Computed values

MgYCuAsP in No. 8 / DFT-r2SCAN (remark: doubtful: the gap is so narrow that the bands may be inverted) / mh* (harmonic average over directions): 0.243 mₑ
In3AlGa2P5Bi in No. 8 / DFT-HSE06 / mh* (harmonic average over directions): 0.148 mₑ / enthalpy of mixing ΔH_mix from the Cm end members In3Al3P5Bi and In3Ga3P5Bi: -9.360 meV per atom
CaAgSCl in No. 166 / rVV10 / mh* (harmonic average over directions): 0.979 mₑ / GH: 17.32 GPa / polycrystalline Young's modulus (Hill): 44.79 GPa / elastic constant C11: 73.38 GPa / elastic constant C12: 34.02 GPa
CuMg2AlS4 in I-42m / DFT-PBEsol / mh* (harmonic average over directions): 1.126 mₑ / GH: 23.73 GPa / polycrystalline Young's modulus (Hill): 64.07 GPa / elastic constant C11: 88.18 GPa / elastic constant C12: 61.64 GPa / elastic constant C13: 61.10 GPa
NdHI2 in No. 194 / rVV10 / mh* (harmonic average over directions): 3.726 mₑ / maximum local spin moment: 2.921 Bohr magnetons
ordered K0.5Rb1.5AgSb in No. 6 / DFT-PBEsol (remark: doubtful) / mh* (harmonic average over directions): 2.068 mₑ
LiTiNO in Pmmn / TASK (remark: doubtful) / mh* (harmonic average over directions): 0.347 mₑ
KAg3SnSe4 in P-43m / PBEsol+SOC (remark: doubtful) / mh* (harmonic average over directions): 0.692 mₑ
Cs2AgF5 in P4/mmm / HSE12s (remark: doubtful) / mh* (harmonic average over directions): 1.366 mₑ
ordered In0.5GaAl0.5O3 in No. 148 / DFT-PBEsol / mh* (harmonic average over directions): 1.883 mₑ / GH: 92.22 GPa / polycrystalline Young's modulus (Hill): 235.7 GPa / elastic constant C11: 376.4 GPa / elastic constant C12: 149.8 GPa
ordered MgSn0.5Si0.5O3 in No. 12 / DFT-PBEsol (remark: doubtful) / mh* (harmonic average over directions): 2.206 mₑ
ordered NaIn0.5Al0.5Se2 in No. 82 / DFT-PBEsol / mh* (harmonic average over directions): 0.549 mₑ / GH: 7.95 GPa / polycrystalline Young's modulus (Hill): 21.65 GPa / elastic constant C11: 56.64 GPa / elastic constant C12: 24.44 GPa
NaGaS2 in No. 164 / TASK / mh* (harmonic average over directions): 0.605 mₑ
NaAg3Sr2S4 in No. 8 / DFT-r2SCAN / mh* (harmonic average over directions): 0.555 mₑ / frequency of the highest optical mode at Γ in the computed cell: 271.6 cm⁻¹
BaBeAsH in No. 156 / DFT-PBEsol / mh* (harmonic average over directions): 1.717 mₑ
ZnCdSn3O8 in No. 8 / DFT-PBEsol (remark: doubtful) / mh* (harmonic average over directions): 2.153 mₑ
SbTaO4 in No. 36 / MVS / mh* (harmonic average over directions): 2.286 mₑ
CaCdSn2P4 in No. 82 / MN15-L / mh* (harmonic average over directions): 0.373 mₑ
Sc2In3AlN6 in No. 65 / DFT-PBEsol / mh* (harmonic average over directions): 0.513 mₑ / GH: 119.5 GPa / polycrystalline Young's modulus (Hill): 297.6 GPa / νH: 0.246 / longitudinal sound speed in the polycrystalline material: 7.342 km/s
chalcopyrite ZnSiSb2 / DFT-r2SCAN / mh* (harmonic average over directions): 0.124 mₑ
Rb2PbSe2O8 in No. 166 / rVV10 / mh* (harmonic average over directions): 2.833 mₑ
Ca2MgS3 in No. 164 / DFT-r2SCAN / mh* (harmonic average over directions): 0.559 mₑ
MoIn2SbO8 in No. 65 / DFT-r2SCAN (remark: not the ground state) / mh* (harmonic average over directions): 0.957 mₑ / maximum local spin moment: 0.591 Bohr magnetons
barium yttrium oxide in No. 227 / LDA (VWN) / mh* (harmonic average over directions): 1.458 mₑ
ordered HgSn0.5Si0.5P2 in No. 82 / vdW-DF-C09 / mh* (harmonic average over directions): 0.157 mₑ
K3NbSe4 in No. 217 / DFT (LDA) / mh* (harmonic average over directions): 0.882 mₑ
Cd3Zn3S2Se4 in P3m1 / DFT-PBEsol / mh* (harmonic average over directions): 0.275 mₑ / GH: 20.78 GPa / polycrystalline Young's modulus (Hill): 55.85 GPa / elastic constant C11: 85.37 GPa / elastic constant C12: 46.21 GPa
Cd3HgZn3Te7 in No. 160 / DFT-PBEsol (remark: doubtful: the gap is so narrow that the bands may be inverted) / mh* (harmonic average over directions): 0.116 mₑ
ordered In0.125Ga0.625Al0.25P in No. 160 / DFT-r2SCAN / mh* (harmonic average over directions): 0.376 mₑ
Cs3SO4H in P-43m / MN15-L / mh* (harmonic average over directions): 0.672 mₑ
KRbAg2O4 in Amm2 / DFT-PBEsol (remark: doubtful) / mh* (harmonic average over directions): 4.344 mₑ
LiMgHgAs in No. 216 / DFT-r2SCAN / mh* (harmonic average over directions): 0.080 mₑ